Mg₄CsAsP₂ (P4/mmm, No. 123); r2SCAN+rVV10; electric field gradient V_zz at P -0.99 ×10²¹ V/m²; asymmetry parameter of the electric field gradient at P 0.00
NpNiCaO₆ (C2/c, No. 15); r2SCAN+U; electric field gradient V_zz at Ca -1.64 ×10²¹ V/m²; asymmetry parameter of the electric field gradient at Ca 0.90; magnitude of the Ca quadrupole coupling constant 1.61 MHz; highest Ca NQR frequency 0.316 MHz; electric field gradient V_zz at Ni -4.08 ×10²¹ V/m²; asymmetry parameter of the electric field gradient at Ni 0.11